Computed values

formula  case  theory  remark  result
clean Ru(0001)  reaction Ru(tmm)(CO)3 → Ru(tmm)(CO)2* + CO* (Ru(tmm)(CO)3 = tricarbonyl(trimethylenemethane)ruthenium) at a full inhibitor layer of butylamine (bound by BuNH2 → C4H10N* + ½ H2; 2.5 per nm²), 10 Pa gas pressure, 1.57 nm² cell  transition-state theory on r²SCAN+rVV10  not checked against measurements; from a constrained structure, not a true saddle; the inhibitors move aside, over an unknown barrier; the rate leaves out the wait in a deeper state, so may be far too fast; the top may be a constrained point on the way into the layer; the top may be too high; with estimated vibrations  log10 of the prefactor of the reaction from the adsorbed state in s⁻¹ (250 °C) 12.8
bare TiN(100) slab  reaction Ru(tmm)(CO)3 → Ru(tmm)(CO)2* + CO* (Ru(tmm)(CO)3 = tricarbonyl(trimethylenemethane)ruthenium) at a full inhibitor layer of 1,2-ethanedithiol (bound by ethanedithiol → C2H5S2* + ½ H2; 3.4 per nm²), 10 Pa gas pressure, 1.78 nm² cell  transition-state theory on r²SCAN+rVV10  not checked against measurements; an unconfirmed saddle; its electronic state is in doubt; the reference layer relaxed to a lower form; with estimated vibrations  log10 of the prefactor of the reaction from the adsorbed state in s⁻¹ (250 °C) 11.3; log10 of the rate constant of the reaction from the adsorbed state in s⁻¹ (250 °C) -5.0
bare W(110)  reaction HfI4 → HfI4* (between the inhibitors) at a full inhibitor layer of pyridine (bound by pyridine → C5H4N* + ½ H2; 4.7 per nm²), less one molecule per cell,, 1.48 nm² cell, gas at 10 Pa  transition-state theory on r²SCAN+rVV10  not checked against measurements; from a constrained structure, not a true saddle; the inhibitors move aside, over an unknown barrier; the top may be a constrained point on the way into the layer; with estimated vibrations  log10 of the prefactor of the reaction from the adsorbed state in s⁻¹ (250 °C) 13.1
clean Cu(111)  reaction Ru(chd)(CO)3 → Ru(chd)(CO)2* + CO* (Ru(chd)(CO)3 = tricarbonyl(1,3-cyclohexadiene)ruthenium) at a full inhibitor layer of butanethiol (bound by BuSH → C4H9S* + ½ H2; 6.1 per nm²), less one molecule per cell,, 10 Pa gas pressure, 1.48 nm² cell  transition-state theory on r²SCAN+rVV10  not checked against measurements; with estimated vibrations  log10 of the prefactor of the reaction from the adsorbed state in s⁻¹ (250 °C) 12.5; log10 of the rate constant of the reaction from the adsorbed state in s⁻¹ (250 °C) -10.4
a-MoO$_{3}$ surface (4.1 OH nm⁻²) representing the native oxide of molybdenum  reaction Ru(EtCp)2 → C14H17Ru* + H* (by C-H scission; Ru(EtCp)2 = bis(ethylcyclopentadienyl)ruthenium) at a full inhibitor layer of pyridine (bound by pyridine → C5H4N* + H*; 2.0 per nm²), 10 Pa gas pressure, 1.46 nm² cell  transition-state theory on r²SCAN+rVV10  not checked against measurements; a higher saddle may lie on the way; a structure isn't fully relaxed; from a constrained structure, not a true saddle; its electronic state is in doubt; one patch of a glass that a learned potential made; with estimated vibrations  log10 of the prefactor of the reaction from the adsorbed state in s⁻¹ (250 °C) 13.6; log10 of the rate constant of the reaction from the adsorbed state in s⁻¹ (250 °C) -22.3
amorphous HfO$_{2}$ with 6.7 OH/nm²  reaction [C6H6N]* + GaMe3 → Me* + [C6H6N]GaMe2 (GaMe3 = trimethylgallium) at a full inhibitor layer of aniline (bound by aniline + OH* → C6H6N* + H2O; 4.2 per nm²), less one molecule per cell,, 10 Pa gas pressure, 1.19 nm² cell  transition-state theory on r²SCAN+rVV10  not checked against measurements; from a constrained structure, not a true saddle; one patch of a glass that a learned potential made; the products lie above the transition state; with estimated vibrations  log10 of the prefactor of the reaction from the adsorbed state in s⁻¹ (250 °C) 8.6; log10 of the rate constant of the reaction from the adsorbed state in s⁻¹ (250 °C) -2.5
hydroxylated rutile SnO2(110), with 4.7 terminal OH and 4.7 bridging OH per nm²  reaction O-[C3H9Si]* + MoCl5 → O-MoCl4* + [C3H9Si]Cl at a full inhibitor layer of (dimethylamino)trimethylsilane (bound by SiMe3(NMe2) + H* → SiC3H9* + C2H7N; 2.3 per nm²), 1.29 nm² cell, gas at 10 Pa  transition-state theory on r²SCAN+rVV10  not checked against measurements; from a constrained structure, not a true saddle; sensitive to the slab's thickness; with estimated vibrations  log10 of the prefactor of the reaction from the adsorbed state in s⁻¹ (400 °C) 12.4; log10 of the rate constant of the reaction from the adsorbed state in s⁻¹ (400 °C) -8.5
dried amorphous SiO2, with strained, exposed Si and 1.4 free OH per nm²  reaction O-[C3H9Si]* + HfCl4 → O-HfCl3* + [C3H9Si]Cl at a full inhibitor layer of (dimethylamino)trimethylsilane (bound by SiMe3(NMe2) → SiC3H9* + C2H6N*; 0.7 per nm²), 1.45 nm² cell, gas at 10 Pa  transition-state theory on r²SCAN+rVV10  not checked against measurements; one patch of a glass that a learned potential made; the slab has a lower form; with estimated vibrations  log10 of the prefactor of the reaction from the adsorbed state in s⁻¹ (250 °C) 13.1; log10 of the rate constant of the reaction from the adsorbed state in s⁻¹ (250 °C) -8.4
(110) face of silicon in which every outermost atom carries one hydrogen atom  reaction Si-H* + Hf(MeCp)2Me(OMe) → Si-Hf(MeCp)2Me* + MeOH (Hf(MeCp)2Me(OMe) = methoxo(methyl)bis(methylcyclopentadienyl)hafnium), 10 Pa gas pressure, 1.25 nm² cell  transition-state theory on r²SCAN+rVV10  this method missed its lab check on sticking probabilities; a lower path may exist; the saddle may be that of another motion; with estimated vibrations  log10 of the prefactor of the reaction from the adsorbed state in s⁻¹ (250 °C) 11.8; log10 of the rate constant of the reaction from the adsorbed state in s⁻¹ (250 °C) -10.6
clean Mo(110)  reaction [C4H9S]* + MoO2Br2 → Br* + [C4H9S]MoO2Br* at a full inhibitor layer of butanethiol (bound by BuSH → C4H9S* + ½ H2; 5.9 per nm²), 10 Pa gas pressure, 1.54 nm² cell  transition-state theory on r²SCAN+rVV10  not checked against measurements; from a constrained structure, not a true saddle; the adsorbed precursor is ionized, so this holds only at about one per cell; the top may be a constrained point on the way into the layer; with estimated vibrations  log10 of the prefactor of the reaction from the adsorbed state in s⁻¹ (400 °C) 12.4; log10 of the rate constant of the reaction from the adsorbed state in s⁻¹ (400 °C) -1.9